Simulation summary

At the r²SCAN molecular dynamics level, the recoil ejection of F from the surface of initially bare cubic TaN(100), then modified (added F: 10.4 per nm²) (F recoil perpendicular to and away from the surface, outermost site, 1 F–Ta surface bond, cell area 0.77 nm², 0 K) (remark: not checked against measurements; r2SCAN probably overstates the slab's magnetism) shows a recoil energy at the ejection threshold of 5.96 eV and a ratio of threshold recoil energy to frozen-atom removal energy of 1.01.